Computed values

CuAgAl2C2O2Cl8 (P1, No. 1); DFT (LDA); energy of mixing from CuAlCOCl4 and AgAlCOCl4 in the P-1 structure: 3.060 meV/atom